First-principles data

HSE gives the Si-Si pair (Si_{Ga}–Si_{Ga}) in 3C-GaP (remark: shallow levels aren't counted) a highest stable charge state of 2 e and a lowest stable net charge of 0 e.